First-principles data

According to DD-RSH-CAM, BaO5Tm2Zn in Pnma, orthorhombic (remark: 4f levels left out) has a theoretical energy by which the lowest direct gap exceeds the band gap with the DD-RSH-CAM functional of 0.00 eV. At the r²SCAN level, the (331) surface of Pb2Lu2O7 in Fd-3m (remark: may be polar) shows a γ_surf of 1.0 J m-2. At the RPBE level, the (121) surface of Y3Cu4Ge4 in Immm shows an adsorption energy of intact CO2 (RPBE) of -0.90 eV. At the r²SCAN level, B2Co2Zr in I4/mmm, tetragonal shows an E_form of -0.6 eV/atom.